SiHCl3 adsorbed at the fluorinated (0001) face of α-Al2O3, 15.3 bridging F per square nanometre, adsorbed as the whole molecule, 0.73 per square nanometre by r2SCAN+rVV10 => minimum nonbonded Cl(ads)···F(surf) distance 3.24 angstrom, largest change in d(Si–H) from the free to the adsorbed molecule 0.000 angstrom, largest change in d(Si–Cl) from the free to the adsorbed molecule 0.000 angstrom
ClF3 adsorbed on Si(100)-(2×1), with one F on each dimer atom, coverage 0.85 per nm², intact by r2SCAN+rVV10 (remark: at best metastable, as a reacted form is lower in r2SCAN+rVV10) => minimum nonbonded Cl(ads)···F(surf) distance 2.58 angstrom, largest change in d(Cl–F) from the free to the adsorbed molecule 0.091 angstrom